Simulation summary

We ran r²SCAN+rVV10 on orthorhombic NH$_{3}$BH$_{3}$ (space group Cmc2$_{1}$) and found that its electron density-of-states effective mass is 1.2 m_0, its N$_{c}$ at 300 K is 3.3e+19 cm⁻³, its E$_{CB2}$ − E$_{CB1}$ is 1.46 eV, its hole eff. mass is 2.3 m_0, its hole DOS effective mass is 2.5 m_0 and its effective DOS N$_{v}$ (T = 300 K) is 1e+20 cm⁻³.

We ran DFT (r2SCAN) on tetragonal Ba$_{2}$MgPt$_{3}$Ga$_{4}$ (space group P-4m2) and found that its electron occupation of the 4p subshell per gallium atom is 2.4 and its band center ε_4p − E$_{F}$ of occupied Ga states is -2.74 eV.